Simulation summary

compound	system	theory	remark	¹¹⁵In quadrupole coupling C_Q (eQV_zz/h) [MHz]
low-density amorphous InGaZnO4 (5.24 g/cm³)	In atom (bonded to 5 O at 2.06 to 2.20 Å), defect-free, melt-quenched sample 4	HSE06 on r²SCAN geometries	such values missed their lab check, which had only other elements; a learned potential made the glass; the sign means little, as η is near 1	154